DFT results

crystal  space group  functional  average volume per atom [Å³ per atom]
monoclinic Ta2RhAu3  Pm, No. 6  r2SCAN+D3(BJ)-ATM  16.5